{"formula": "W at the [0001] Σ13 (31-40) symmetric tilt grain boundary in hcp Ru", "case": "one solute atom per 0.83 nm²", "xc": "r2SCAN", "remark": "not checked against measurements; the host has moments that may be an artifact", "free-surface segregation energy from a substitutional site in bulk Ru (negative if bound) (solute at its most stable site on either fracture surface) [eV]": -0.35}